gaseous TiCl2(NMe2)2⁺, doublet, cation of: dichlorobis(dimethylamido)titanium | ωB97X-D3(BJ) | N-Ti-N angle 95 degrees
rock-salt MgO, Mg-site Ni (Ni<sub>Mg</sub>), defects of charge +2 at 1 × 10²⁰ cm⁻³, no scattering by free electrons or holes | r²SCAN + T-matrix and Boltzmann transport (remark: this method missed its lab check on dopants that give free carriers; the defect's scattering is probably a little low) | lattice thermal conductivity at 200 K 67.2 W/(m K) | lattice thermal conductivity at 400 K 33.1 W/(m K) | lattice thermal conductivity at 600 K 21.6 W/(m K)
Si<sub>0.5</sub>Ge<sub>0.5</sub>(100)-(2×1), with one Cl on each dimer atom, etch step (*Si)SiCl3 + Cl(g) → *Si• + SiCl4(g) (Cl• breaking the last Si-Si back bond; once the site has reacted with 2 Cl2), 1.22 nm² surface cell | rev-vdW-DF2//r²SCAN+rVV10 (remark: r2SCAN+rVV10 missed its lab check on barriers; includes the strain of a crowded layer; one random arrangement of the alloy; semilocal DFT tends to lower or remove radicals' barriers) | activation barrier (from the adsorbed state) 0.39 eV
dissociation of adsorbed BH into adsorbed B and H on Ir(211) with 14.6 preadsorbed F atoms per nm², surface cell area 1.09 nm² | harmonic transition-state theory on RPBE//rev-vdW-DF2 (remark: the layer rearranges into a higher form than its reference, and a lower one may exist; an adsorbed state may be short-lived; the layer has a lower arrangement that the search missed; the layer rearranges into a lower form than its reference; the products may have a lower form, or attract) | log10 of the backward rate constant in s⁻¹ (300 °C, per site at unit coverages) 13.1
monoclinic HfO2 in P21/c, Nb on Hf's site next to interstitial N, charge 0, at a 3-fold site of O, C1 symmetry | HSE06 at r²SCAN's lattice (remark: the structure may be metastable in r2SCAN) | bond length N-O (at the defect) 1.442 Å
In<sub>2</sub>O<sub>3</sub> (amorphous), O atom (bonded to 3 In; 2.42 Å from the defect) at interstitial H (charge -1; as H on metal; nearest metals In at 1.9 Å, In at 1.9 Å, In at 2.6 Å, In at 2.6 Å and In at 3.8 Å) | r2SCAN (remark: such values missed their lab check; a learned potential made the glass; usually not the lowest form at this charge) | quadrupole coupling C_Q of ¹⁷O 4.33 MHz | field-gradient asymmetry η 0.56
amorphous InGaZnO4, Ga atom (bonded to 5 O; 2.51 Å from the defect) at interstitial H (charge -1; as a hydroxyl; nearest metals Ga at 2.5 Å, Ga at 2.5 Å, Zn at 2.6 Å, Zn at 3.0 Å and In at 3.3 Å) | LAK on r²SCAN geometries (remark: such values missed their lab check; a learned potential made the glass; it may ionize in a larger cell; metals trap two of the electrons, and in HSE06 such forms are almost never as stable as charge +1; includes a lasting rearrangement of the glass) | quadrupole coupling C_Q of ⁷¹Ga -11.8 MHz
reactant complex of the gas-phase oxidative addition Rh(MeCp) + HCl → RhH(MeCp)Cl, on the triplet surface | ωB97X-D3(BJ) | Cl-H distance (bond that the reaction breaks) 1.29 Å | Cl-H Mayer bond order (bond that the reaction breaks) 0.95 | Rh-Cl distance (bond that the reaction forms) 2.44 Å | Rh-Cl Mayer bond order (bond that the reaction forms) 0.37 | Rh-H distance (bond that the reaction forms) 3.08 Å | Rh-H Mayer bond order (bond that the reaction forms) 0.00
rearranged form of amorphous Al2O3 with OH, after replacing 1.8 OH per nm² by Cl, reaction OH(surface) + 1/2 Cl2(g) → Cl(surface) + 1/2 O2(g) + 1/2 H2(g), 1.11 nm² cell | RPBE//r²SCAN+rVV10 (remark: not checked against measurements; a rebuilt layer, which a real surface needn't reach; one patch of a glass that a learned potential made) | mean reaction energy (from zero up to this coverage) 1.42 eV
ZrO2 in Pca21, Mo on Zr's site | DD-RSH-CAM (remark: a charge may not be stable) | zero phonon line (electron capture at charge +1) 3.49 eV | relaxation energy (electron capture at charge +1) 1.06 eV | mean phonon energy (electron capture at charge +1) 79 meV | lower bound on the Huang Rhys factor (electron capture at charge +1) 13.4 | classical barrier to nonradiative capture (electron capture at charge +1) 1.39 eV | emission peak if radiative (electron capture at charge +1) 2.43 eV
reaction TiCpCl* → TiCl* + (Cp)* on Si-terminated C54-TiSi2(111) precovered with 8.8 Si per nm², surface cell area 1.36 nm² | r²SCAN+rVV10//rev-vdW-DF2 (remark: the same calculation in rev-vdW-DF2 missed its lab check on clean surfaces' barriers; the saddle is mainly another motion than the bond's breaking) | activation barrier from the adsorbed reactant 1.35 eV | reverse activation barrier from the separately adsorbed products 0.65 eV
H-terminated Si(100)-(2×1), one H per dimer atom, etch step (*Ge)2(*SiH)SiF + HF(g) + H2O(g) → (*Ge)2SiF2 + *SiH2 + H2O(g) (HF breaking the Si-Si dimer bond, with H2O as the proton's relay; Ge in place of two of the site's Si neighbours), 1.18 nm² surface cell | r²SCAN+rVV10 | lower bound on the transition state's imaginary frequency 371 cm-1